First-principles data

formula & method & remark & electron barrier [eV] \\
\hline
amorphous PScO4 on GaN & r2SCAN with hybrid band edges & a learned potential made the glass; this method failed a lab check: barrier for electrons & 3.43 \\